When CH3C(O)NC adsorbed on the Ru (10-15) facet is calculated with RPBE//rev-vdW-DF2 (remark: the same calculation in rev-vdW-DF2 missed its lab check), the reaction energy of formation from gaseous CH4, NH3, H2O and H2 is 4.17 eV.

We ran DFT (PBEsol) on wurtzite AlN co-doped with Zn (4.17% of cation sites) and Ta (2.08% of cation sites) (0 GPa, one Al45Zn2TaN48 quasirandom supercell, spatially uniform +P to −P switching through P6_3/mmc) (remark: not checked against measurements) and found that its polarization switching barrier is 181.3 meV per formula unit, its total energy change on polarization reversal with the dopant configuration frozen is 1.5 meV per formula unit and its Ps = ΔP/2 along the c axis is 132.3 μC/cm².

When gaseous MoO2(NEtMe) (name: (ethylmethylamido)dioxomolybdenum) is calculated with ωB97X-D3(BJ), the Hirshfeld charge on Mo is 0.79 e, the Hirshfeld charge per O atom is -0.41 e, the net Hirshfeld charge on the ethylmethylamide ligand is 0.02 e, the Hirshfeld ρs(Mo) is 0.96, the Hirshfeld spin population on each O atom is 0.02 and the Hirshfeld spin population of the ethylmethylamido group is -0.01.

When an ordered monolayer of the phosphonic acid C6H7O3P (R-PO(OH)2 → RPO3* + H2, R = phenyl) on bare Co(0001) (3.17 molecules per nm², 1 per cell) is calculated with r2SCAN+rVV10 on rev-vdW-DF2 geometries (remark: this kind of calculation missed its lab check; such changes were mostly too negative), the WF shift vs. uncoated substrate is -1.72 eV.